DFT results

When Li₂GaAlO₄ (Pc) is calculated with GGA-PBE, the calculated E_gap is 4.16 eV.
We ran r²SCAN on a two-dimensional structure of ZrTiSn₂S₈ and found that its calculated E_gap is 0.49 eV.
We ran rev-vdW-DF2 on CsScBr₂Cl (P4/mmm) ((110) biaxial strain, ε = +2.25%) and found that its calculated E_gap is 0.00 eV.
When Co₄GeSi₃ (R3) (under 5 GPa pressure) is calculated with B3LYP (remark: doubtful: the step to a band edge, which was taken from another method's bands, may not hold here), the calculated E_gap is 0.58 eV.
We ran GGA-PBEsol on HfP₂S₆ (Fdd2) (+1% (001) biaxial strain, out-of-plane dimension fixed) and found that its calculated E_gap is 2.28 eV.
We ran GGA-PBE on Si₃GeN₄SeO (P1) ((100) biaxial strain, ε = -0.75%) and found that its calculated E_gap is 3.72 eV.
When Sc₂InN₃ (P3̄m1) is calculated with r²SCANh, the calculated E_gap is 2.10 eV.
We ran GGA-PBE on gallium mononitride and found that its calculated E_gap is 1.95 eV. In the lab, it shows a band gap of 3.44 eV (direct).
We ran PBE+D2 on Ni2AsSb (P-6m2) and found that its calculated E_gap is 0.00 eV.
When HfTaNb₂N₄ (P3m1) is calculated with r²SCAN, the calculated E_gap is 0.00 eV.
When LaBiAl₂O₆ (P4₂/mcm) is calculated with PBEsol+D3, the calculated E_gap is 2.82 eV.
We ran GGA-PBEsol on L10-ordered iron palladium (under 1.5 GPa pressure) and found that its calculated E_gap is 0.00 eV.
We ran HSE06@PBE on Cd₂ZnTe₃ (P3m1) and found that its calculated E_gap is 1.49 eV.
When a sheet of As4Se3S3 (-1% uniaxial strain along a shortest lattice vector) is calculated with HSE, the calculated E_gap is 2.83 eV.
We ran HSE on titanium orthosilicate (P2) and found that its calculated E_gap is 5.25 eV.
We ran MS2 on beta-cupric selenide (under uniaxial strain of +2.25% in the [001] direction) and found that its calculated E_gap is 0.00 eV.